Simulation summary

HSE03 predicts that ScNbSi (P4/nmm) has a density of states within about 0.4 eV of the Fermi energy of 0.663 states/eV per atom.
DFT-HSE06 gives Ba<sub>Y</sub> in β-Y<sub>2</sub>Si<sub>2</sub>O<sub>7</sub> (substitution level 1/6) a calculated widest gap in the density of states around E<sub>F</sub> of 5.898 eV, a calculated highest occupied to lowest unoccupied eigenvalue gap of 0.352 eV, a net spin magnetic moment per cell of 1 Bohr magnetons and a maximum spin magnetic moment on a single atom of 0.281 Bohr magnetons.
DFT-PBEsol gives YCo<sub>2</sub>Zn (R3m) a density of states within about 0.2 eV of the Fermi energy of 1.007 states/eV per atom, a mean Fermi velocity ⟨v<sub>F</sub>⟩ of 2.310 10⁵ m/s, a spin polarization P close to the Fermi level of -37.08 %, an isotropic shear modulus μ (Hill approximation) of 46.86 GPa, a Young's modulus (Voigt–Reuss–Hill average) of 121.8 GPa and a c<sub>11</sub> of 203.2 GPa.
DFT-r2SCAN predicts that Y<sub>3</sub>LuSi<sub>4</sub> (Cm) has a B<sub>0</sub> of 91 GPa.
DFT-r2SCAN gives a neutral Te vacancy (site 2 of 2) in Zn4SSeTe2 (R3m) (32-atom cell, from the pure elements) a formation energy of 3.33 eV.
r²SCAN+D3(BJ) gives an ultrathin sheet of Bi<sub>2</sub>O<sub>2</sub>ClBr (P4mm) (thickness of 2 layers) a mean NN distance of 2.585 Å, an out-of-plane distance between the outermost atoms of 13.36 Å and an average interlayer distance d of 7.872 Å.
HISS predicts that La<sub>2</sub>NiTiO<sub>6</sub> (R-3) (remark: not the ground state) has a magnetic moment per atom of 0.20 μB/atom.
DFT-r2SCAN predicts that Al<sub>Sn</sub> in a sheet of SnAt<sub>2</sub> (substitution level 1/12) has an ionization potential of 4.63 eV.
r²SCAN+SOC predicts that indium replacing gold (In_Au) in Nb3AuN (R-3m) (1 of 7 replaced) has a substitution energy E<sub>sub</sub> of 0.54 eV.
DFT-r2SCAN gives Na substituting for Sr (site 1 of 2) in BaSr2Cu (R3m) (1 in 14) a substitution energy E<sub>sub</sub> of 0.65 eV.
DFT-r2SCAN gives neutral V<sub>Pd</sub> (next to 2 Au and 10 Pd) in Pd<sub>8</sub>Au (I4/mmm) (27-atom supercell) an avg. 1NN radial relaxation around the defect (+ outward, − inward) of -0.039 Å and a greatest distance moved by any host atom of 0.066 Å.
DFT-HSE06 gives the (001) surface plane of V<sub>3</sub>Zn<sub>2</sub>N (P4<sub>1</sub>32) (6.5 Å slab) a calculated band gap of 0.00 eV.
HSE12 gives the (0001) surface plane of RhPt<sub>2</sub>Ga<sub>2</sub> (P-3m1) (10.4 Å slab) (remark: doubtful) a work function of 4.91 eV.
DFT-HSE06 gives a neutral Se vacancy in CdZn3S3Se (Pma2) (32-atom cell) a calculated widest gap in the density of states around E<sub>F</sub> of 2.752 eV and a calculated highest occupied to lowest unoccupied eigenvalue gap of 2.752 eV.
DFT-PBEsol gives a neutral N interstitial in TaWN (P3m1) (27-atom cell) a density of states within about 0.4 eV of the Fermi energy of 0.564 states/eV per atom.
PET-OMAD-S (machine-learned potential) predicts that AlInB<sub>4</sub>SbAs<sub>5</sub> (Cm) has a cell volume per atom of 17.7 Å³/atom.
DFT-PBEsol gives the (10-10) surface plane of La<sub>4</sub>AuAg<sub>2</sub>Ga (R-3m) (4.6 Å slab) a surface energy per unit area of 0.98 J/m^2.
PBEsol+DMFT predicts that P<sub>N</sub> (site 4 of 6) in TiTa<sub>3</sub>W<sub>2</sub>N<sub>6</sub> (P3m1) (16.7% P doping) has a largest paramagnetic-state d-shell local moment at long times of 0.236 Bohr magnetons and a largest equal-time local magnetic moment of any d shell of 1.389 Bohr magnetons.
DFT-HSE06 gives the (110) surface plane of MnCo<sub>3</sub>B<sub>2</sub> (Fmm2) (5.4 Å slab) a work function of 4.11 eV.
HISS predicts that FeC6N6H8O2 (C2/m) has a calculated highest occupied to lowest unoccupied eigenvalue gap of 4.551 eV and a maximum spin magnetic moment on a single atom of 3.626 Bohr magnetons.
DFT-r2SCAN gives La<sub>Ca</sub> in Ba<sub>3</sub>CaPd (R-3m) (substitution level 1/7) a unit-cell parameter a of 8.939 Å, a c lattice constant of 10.95 Å, an average nearest-neighbor distance at the 12-coordinate dopant site of 4.442 Å and a relative change in volume per atom of -0.353 %.
BEEF-vdW predicts that Hf<sub>8</sub>CN<sub>5</sub> (P1) has a density of states within about 0.4 eV of the Fermi energy of 0.474 states/eV per atom.
PBEsol+DMFT gives the (11-20) surface of MnPdS2 (R-3m) (7.8 Å film) a largest paramagnetic-state d-shell local moment at long times of 3.928 Bohr magnetons and a largest equal-time local magnetic moment of any d shell of 4.047 Bohr magnetons.
DFT-r2SCAN gives the (10-10) surface of Pb4S2SeTe (R-3m) (5.0 Å film) an ionization potential of 5.00 eV.